Simulation summary

Within DFT (r2SCAN), B2 InY (Pm-3m) (remark: without LO-TO splitting) is found to have a top zone-centre optical mode of 131 cm⁻¹.